Computed values

p(2×2)-reconstructed Si(100) slab (initially adsorbate-free, tilted dimers) with Br added at a surface density of 13.5 nm⁻², recoil ejection of SiBr3 from the surface, kick along the outward normal to the group SiBr3 as a whole, which has 1 Si-Si bond to the surface and whose Si lies 2.04 Å below the highest atom, 1.18 nm² cell at 0 K, one trajectory after a recoil of 2.562 eV, the departing fragment being the kicked atoms with any ligands that hung on them, less any that have broken away
functional: r2SCAN molecular dynamics
magnetic moment within the departing fragment's atomic spheres (at 739.12 fs): 0.11 μB